With DFT (r2SCAN), we obtain for Ti$_5$In$_2$C$_3$ in R$\bar{3}$m, rhombohedral a bulk modulus K of 151 GPa.
With r²SCAN+D4, we obtain for ZrSe$_3$ in P2$_1$/m, monoclinic a formation energy of a surface Se vacancy of 0.52 eV.
With DFT (r2SCAN), we obtain for SmPtSi in I4$_1$md, tetragonal a D$_{calc}$ of 9.94 g/cm^3, a ΔE vs. competing phases of -57 meV per atom and a Fermi-level density of states of 0.62 per eV per atom.
With DFT (r2SCAN), we obtain for the (310) surface of Zr2AlSi2 in P4/mbm a surface formation energy of 1.37 J m-2.
Calculations on Zr$_3$SnO$_8$ in P1, triclinic with derived from HSE06, and from the study of self-trapping (r²SCAN, with the carrier's self-interaction removed), with any spin-orbit correction yield a theoretical self-trapped electron level above the VBM (any SOC correction included in the gap) of 3.61 eV.
With r²SCAN+U, we obtain for LaCuO3 in Pm-3m a D$_{calc}$ of 7.32 g/cm^3 and a ΔE vs. competing phases of 37 meV per atom.
With a hydrogen-like model (on r²SCAN's band mass), we obtain for interstitial Mg in SnTaO3 in C2 (remark: a hydrogen-like estimate) a donor ionisation energy (E$_C$ − E$_D$) of 0.00 eV and an ionization energy of the deepest defect level, measured from the nearer band edge of 0.00 eV.
With DFT (r2SCAN), we obtain for Ca8In3 in P-1 a D$_{calc}$ of 3.01 g/cm^3, an E$_{coh}$ of 2.60 eV atom⁻¹ and a Fermi-level density of states of 0.32 per eV per atom.